{"compound": "HfZr2NbN4", "space_group": "R3m", "method": "HSE06 hybrid DFT", "remark": "doubtful: it includes the strain energy of another functional's geometry", "formation energy from the elements [eV atom⁻¹]": -1.63}
{"compound": "Ir2CoZn", "space_group": "R3m", "system": "(11-20) facet, 5.4 Å film", "method": "HSE06 hybrid DFT", "remark": "doubtful", "WF [eV]": 4.61}
{"compound": "Hf2In4Ga", "space_group": "P4/mbm", "method": "PET-OMAD-S (machine-learned potential)", "lowest optical phonon frequency at Γ (imaginary shown as negative) [1/cm]": 52.49}
{"compound": "Hf2ZrTiS8", "space_group": "P3m1", "method": "DFT-LDA", "calculated maximum bandgap in the neighbourhood of the Fermi energy [eV]": 0.370, "calculated energy separation between the highest filled and lowest empty states [eV]": 0.370}
{"compound": "Mg3YRhNi7", "space_group": "Cm", "system": "Ca substituting for Mg (next to 1 Mg, 9 Ni, 3 Rh and 3 Y), 1 in 9", "method": "SCAN+rVV10", "density of states N(E) averaged over approximately E_F ± 0.4 eV [states/eV per atom]": 0.887}
{"compound": "Ca2PtGe2", "space_group": "C2/m", "system": "Pb replacing Ge (PbGe) (4-fold site), 1 in 12", "method": "r2SCAN+SOC", "density of states N(E) averaged over approximately E_F ± 0.4 eV [states/eV per atom]": 0.393}
{"compound": "YScN2", "space_group": "I4_1/amd", "method": "DFT (PBEsol)", "VRH shear modulus G [GPa]": 137.0, "E_VRH [GPa]": 330.6, "elastic constant C11 [GPa]": 368.2, "elastic constant C12 [GPa]": 90.05, "elastic constant C13 [GPa]": 95.65, "elastic constant C33 [GPa]": 389.5}
{"compound": "Ca2MgZnN", "space_group": "P4/mmm", "method": "r2SCAN meta-GGA", "density ρ [g cm⁻³]": 2.991, "⟨d_NN⟩ [Å]": 2.474, "length of lattice vector a [Å]": 4.927, "lattice parameter c [Å]": 4.204, "average distance d_avg from Ca to the 2 nearest atoms [Å]": 2.464, "average distance d_avg from Mg to the 2 nearest atoms [Å]": 2.102}